compound & space group & case & method & remark & net spin moment [μ_B/atom] \\
\hline
monoclinic lithium manganese oxide Li$_2$MnO$_3$ & #12 & - & DFT-LDA & not the ground state; doubtful: it relaxed to a cell whose proportions differ from the given one's by over 8% & 0.33 \\
orthorhombic iron cobalt boride FeCoB$_2$ & #38 & +4.5% shear strain between [001] and [100] & r2SCAN meta-GGA & - & 0.28 \\
rhombohedral manganese iridium mercury germanide Mn$_2$Ir$_4$HgGe & #166 & on the lattice of Mn2Co4HgGe & DFT-LDA & - & 0.93 \\
cubic iron arsenide & #225 & - & DFT (PBEsol) & not the ground state; doubtful & 1.04 \\
orthorhombic strontium copper vanadium oxide Sr$_2$Cu$_2$VO$_5$ & #71 & - & PBE+U & - & 0.05 \\
rhombohedral CdMnSSe & #160 & - & PW91 & - & 0.00 \\
rhombohedral vanadium molybdenum oxide V$_3$MoO$_6$ & #146 & +0.8% biaxial strain in the (0001) plane & DFT (PBEsol) & - & 0.31 \\
tetragonal lithium chromium fluoride Li$_2$CrF$_6$ & #136 & - & vdW-DF-C09 & - & 0.22 \\